First-principles data

r²SCAN run on cubic yttrium sesquioxide, V_O-Si_Y pair, net charge +3, at the Y lattice position having 6 O atoms 2.25 to 2.33 Å away finished: Bader charge of Y (one atom 4.6 Å from the defect's centre) = 2.20 e
r²SCAN run on HfZrO4 (hafnium zirconate) in #7, Y_Zr-La_Zr pair, polar orthorhombic phase, Hf and Zr in alternate (001) planes, charge 0, atom: Y with 8 O at 2.11 to 3.06 Å, part of the defect finished: Bader charge of Y (ground state) = 2.21 e